Computed values

* CuLaSrSe3 (space group Pnma, No. 62): r2SCAN+rVV10 V/N 25.9 Å³ per atom